Within a study of an altermagnet's splitting in HSE06 (with r2SCAN's k-mesh correction), hausmannite (trimanganese tetroxide) is found to have a mean AM spin splitting at the HSE06 level of 0.037 eV.
Within a study of an altermagnet's splitting in HSE06 (with r2SCAN+rVV10's k-mesh correction), ScCrS3 in P6322 (remark: from a coarse k-mesh) is found to have a mean AM spin splitting at the HSE06 level of 0.039 eV.
Within a test of r2SCAN+U+rVV10's magnetic order (no splitting calculated), WRb2I2Br4 in I4/mmm is found to have a mean AM spin splitting at the HSE06 level of 0.000 eV.
VTlI3 in P6_3/mmc was studied in a test of r2SCAN+rVV10's magnetic order (no splitting calculated), where its mean AM spin splitting at the HSE06 level equals 0.000 eV.